| Crystal | Symmetry | System | Functional | Remark | Result |
|---|---|---|---|---|---|
| Zn3In2Se6 | R3 | +1.5% uniaxial strain along [11-20] | PBEsol | - | direction-averaged hole mass mh (harmonic mean) 0.286 mₑ; energy relative to the unstrained structure 0.953 meV atom⁻¹; uniaxial stress (tension positive) 0.869 GPa |
| Zn3Se2S | Pm | - | PBEsol | - | direction-averaged hole mass mh (harmonic mean) 0.299 mₑ |
| hexagonal lanthanum oxide | - | applied [0001]–[11̄00] shear of +3.6% | PBEsol | doubtful | direction-averaged hole mass mh (harmonic mean) 1.506 mₑ |
| C₃HClTe₃ | P2₁/c | - | rVV10 | - | direction-averaged hole mass mh (harmonic mean) 1.156 mₑ |
| ScGeNO₂ | Imma | lattice fixed to that of ScTiNO₂ | LDA | - | direction-averaged hole mass mh (harmonic mean) 0.634 mₑ |
| C10H24Cu2N4O8 | P-1 | at 2 GPa | r²SCAN+D4 | not the ground state; doubtful | direction-averaged hole mass mh (harmonic mean) 2.806 mₑ |
| GeZrO3 | R3m | - | r²SCAN-L | - | direction-averaged hole mass mh (harmonic mean) 1.578 mₑ |
| AuGaOS | P2₁/c | - | PBEsol | - | direction-averaged hole mass mh (harmonic mean) 1.914 mₑ; median energy of optical excitations 5.277 eV |
| Pb₄H₆Cl₁₀Si₄ | P1̄ | uniaxially strained by -2.4% along [100] | LDA | doubtful | direction-averaged hole mass mh (harmonic mean) 4.599 mₑ |
| Ge₃Bi₂Te₆ | R3̄m | - | vdW-DF3-opt2 | - | direction-averaged hole mass mh (harmonic mean) 0.125 mₑ |
| C₁₄H₈Se₂ | P2₁/c | - | r²SCAN+D3(BJ) | doubtful: two programs disagree under rVV10 | direction-averaged hole mass mh (harmonic mean) 3.392 mₑ |
| Be₄FeSi | F4̄3m | - | LAK | - | direction-averaged hole mass mh (harmonic mean) 1.593 mₑ |
| trirutile-type magnesium tantalate | - | - | PBEsol | - | direction-averaged hole mass mh (harmonic mean) 1.986 mₑ |
| Li2MnSiSe4 | I-4 | - | r²SCAN | - | direction-averaged hole mass mh (harmonic mean) 1.245 mₑ; largest single-site spin moment (m_max) 4.373 Bohr magnetons |
| SrNb₂S₆ | P3̄1m | - | BLYP | - | direction-averaged hole mass mh (harmonic mean) 0.718 mₑ |
| CsGaTe₂ | Ama2 | applied [100]–[001] shear of +2.25% | optB88-vdW | - | direction-averaged hole mass mh (harmonic mean) 0.954 mₑ |
| beta-quartz-type aluminum phosphate | - | (0001) biaxial strain, ε∥ = +2%, ε⊥ = 0 | r²SCAN | doubtful | direction-averaged hole mass mh (harmonic mean) 2.917 mₑ |
| AgAlGeS4 | P1 | - | PBEsol | doubtful: the gap is so narrow that the bands may be inverted | direction-averaged hole mass mh (harmonic mean) 1.068 mₑ |
| MgIn₂SnN₄ | I4̄2m | - | r²SCAN | - | direction-averaged hole mass mh (harmonic mean) 0.233 mₑ; arithmetic mean of the Voigt and Reuss shear moduli 59.79 GPa; VRH-averaged elastic modulus E 156.5 GPa; stiffness matrix element C11 178.2 GPa; stiffness matrix element C12 113.5 GPa |
| GeSe2 | P41212 | - | PBEsol | - | direction-averaged hole mass mh (harmonic mean) 0.594 mₑ |
| Tl₂SnH₅F | I4mm | - | LDA | doubtful | direction-averaged hole mass mh (harmonic mean) 0.791 mₑ |
| CsMnBr3 | P63/mmc | +2% biaxial strain in the (0001) plane | r²SCAN | not the ground state; doubtful | direction-averaged hole mass mh (harmonic mean) 1.334 mₑ |
| Hg₂Zn₃Se₄Te | Imm2 | - | r²SCAN | doubtful: the gap is so narrow that the bands may be inverted | direction-averaged hole mass mh (harmonic mean) 0.091 mₑ |
| NiAs-type magnesium telluride | P6₃/mmc | uniaxially strained by +1% along [112̄0] | PBEsol | - | direction-averaged hole mass mh (harmonic mean) 0.288 mₑ; energy relative to the unstrained structure 0.472 meV atom⁻¹; uniaxial stress (tension positive) 0.592 GPa |
| Mg₄SiGe₃P₂As₆ | P1 | uniaxial ε_[001] = +1.5%, ε⊥ = 0 | PBEsol | - | direction-averaged hole mass mh (harmonic mean) 0.191 mₑ; energy relative to the unstrained structure 1.587 meV atom⁻¹; uniaxial stress (tension positive) 1.474 GPa |
| FeSbTe | P2₁/c | - | WC | - | direction-averaged hole mass mh (harmonic mean) 1.001 mₑ |
| GaAl3N4 | C2/m | - | WC | doubtful | direction-averaged hole mass mh (harmonic mean) 0.797 mₑ |
| CsOsF6 | R-3m | - | r²SCAN | doubtful | direction-averaged hole mass mh (harmonic mean) 8.299 mₑ |
| Rb₂Se₅ | C2/m | lattice fixed to that of K₂Se₅ | r²SCAN | - | direction-averaged hole mass mh (harmonic mean) 0.462 mₑ |
| Ga₂Al₄P₃As₃ | P3m1 | - | LDA | - | direction-averaged hole mass mh (harmonic mean) 0.305 mₑ |
| Ta₂MoO₈ | Cmm2 | applied [010]–[001] shear of +6.75% | PBEsol | doubtful: the cells may differ in a second way, such as a distortion that only some of them made, so their differences needn't come from the stated change | direction-averaged hole mass mh (harmonic mean) 2.421 mₑ; energy relative to the unstrained structure 10.62 meV atom⁻¹ |
| C₁₈H₁₀Cl₂O₂S₂ | P1̄ | at p = 3 GPa | LDA | doubtful | direction-averaged hole mass mh (harmonic mean) 3.088 mₑ |